First-principles data

Within r2SCAN, LaRhSb [Pnma, orthorhombic] is found to have a shear modulus of 38 GPa and a Young's modulus of 100 GPa.